Computed values

Crystal & Symmetry & Case & Method & Remark & Result \\
\hline
ZrNbAlC & P-6m2 & (11-20) surface, 7.9 Å film & SOGGA & - & DOS within ~0.2 eV of E$_F$ 0.576 states/eV per atom \\
MgSc$_5$Zn$_4$ intermetallic & P4/mmm, tetragonal & (110) facet, thickness t = 9.3 Å & GGA-PBEsol & - & DOS within ~0.2 eV of E$_F$ 1.283 states/eV per atom \\
Ti$_2$V$_4$W$_3$ intermetallic & P$\bar{3}$m1, trigonal & (10$\bar{1}$1) facet, thickness t = 10.2 Å & vdW-DF-C09 & - & DOS within ~0.2 eV of E$_F$ 1.310 states/eV per atom; electron spin polarization in an energy window around E$_F$ 0.02 %; max. atomic spin moment m$_s$ 1.862 μ_B \\
LaRuGe & P4/nmm & - & r2SCAN meta-GGA & - & DOS within ~0.2 eV of E$_F$ 0.760 states/eV per atom \\
Sc4Te4Se & C2/m & - & r2SCAN meta-GGA & - & DOS within ~0.2 eV of E$_F$ 0.448 states/eV per atom \\
TaWC$_2$ (tantalum tungsten carbide) & - & (11$\bar{2}$0)-cut slab, approx. thickness 7 Å, Mo instead of the outermost Ta & optB88-vdW & - & DOS within ~0.2 eV of E$_F$ 0.583 states/eV per atom \\
Au$_6$Ag$_2$Zn$_3$ intermetallic & C2/m, monoclinic & (100) facet, thickness t = 13.9 Å & SG4 & - & DOS within ~0.2 eV of E$_F$ 0.322 states/eV per atom \\
L21 AlCu$_2$Sc & - & (110) facet, thickness t = 6.5 Å & LDA (VWN) & - & DOS within ~0.2 eV of E$_F$ 0.612 states/eV per atom \\
YCu$_4$Zn$_2$ intermetallic & I4/mmm, tetragonal & (101) facet, thickness t = 3.9 Å & r2SCAN+SOC & - & DOS within ~0.2 eV of E$_F$ 0.550 states/eV per atom \\
Co$_3$Cu$_4$ intermetallic & Imm2, orthorhombic & - & r2SCAN meta-GGA & - & DOS within ~0.2 eV of E$_F$ 0.647 states/eV per atom; electron spin polarization in an energy window around E$_F$ -59.53 %; max. atomic spin moment m$_s$ 1.940 μ_B \\
Pd$_2$AuAgSn$_4$ intermetallic & P$\bar{3}$m1, trigonal & (11$\bar{2}$0) facet, thickness t = 10.4 Å & HSE06 hybrid DFT & - & DOS within ~0.2 eV of E$_F$ 0.332 states/eV per atom \\
MgV$_4$AlC$_2$ (magnesium vanadium aluminum carbide) & P$\bar{6}$m2, hexagonal & - & DFT-LDA & - & DOS within ~0.2 eV of E$_F$ 0.596 states/eV per atom \\
L12 Ni$_3$Ge & Pm$\bar{3}$m, cubic & - & DFT-LDA & - & DOS within ~0.2 eV of E$_F$ 0.588 states/eV per atom; mean Fermi velocity ⟨v$_F$⟩ 1.441 10⁵ m/s \\
PdAuIn$_2$ intermetallic & - & (110)-cut slab, approx. thickness 12 Å, Cu instead of the outermost In & r2SCAN meta-GGA & doubtful & DOS within ~0.2 eV of E$_F$ 0.323 states/eV per atom \\
CaScTaIr$_2$ intermetallic & - & (100)-cut slab, approx. thickness 9 Å, Cu instead of the outermost Ir & HSE06 hybrid DFT & - & DOS within ~0.2 eV of E$_F$ 0.470 states/eV per atom; electron spin polarization in an energy window around E$_F$ 9.53 %; max. atomic spin moment m$_s$ 0.751 μ_B \\
Mo$_2$WGe$_4$Si$_2$ & Fmm2, orthorhombic & (110) facet, thickness t = 8.0 Å & HSE06 hybrid DFT & - & DOS within ~0.2 eV of E$_F$ 0.347 states/eV per atom \\
Ca$_2$RuZn$_6$ intermetallic & P$\bar{3}$m1, trigonal & (0001) facet, thickness t = 5.8 Å & DFT-LDA & - & DOS within ~0.2 eV of E$_F$ 0.585 states/eV per atom \\
MgTi2Pt2 & P4/mbm & (100) surface, 3.8 Å film & r2SCAN+SOC & - & DOS within ~0.2 eV of E$_F$ 1.131 states/eV per atom \\
BaAg intermetallic & - & (010)-cut slab, approx. thickness 10 Å, Cd instead of the outermost Ag & GGA-PBEsol & - & DOS within ~0.2 eV of E$_F$ 0.985 states/eV per atom \\
Ba$_4$TeI$_4$ & C2/m, monoclinic & - & r2SCAN meta-GGA & - & DOS within ~0.2 eV of E$_F$ 0.435 states/eV per atom \\
Ca$_2$Ga$_3$Al intermetallic & Cm, monoclinic & (010) facet, thickness t = 9.0 Å & r2SCAN meta-GGA & - & DOS within ~0.2 eV of E$_F$ 0.498 states/eV per atom \\
BaSr intermetallic & P$\bar{3}$m1, trigonal & (10$\bar{1}$0) facet, thickness t = 3.7 Å & MS0 & doubtful & DOS within ~0.2 eV of E$_F$ 2.100 states/eV per atom \\
RhAg$_8$ intermetallic & I4/mmm, tetragonal & (100) facet, thickness t = 8.5 Å & GGA-PBEsol & doubtful & DOS within ~0.2 eV of E$_F$ 0.307 states/eV per atom \\
Cr$_3$Mn$_4$ intermetallic & I4/mmm, tetragonal & (001) facet, thickness t = 9.7 Å & DFT-LDA & - & DOS within ~0.2 eV of E$_F$ 1.285 states/eV per atom \\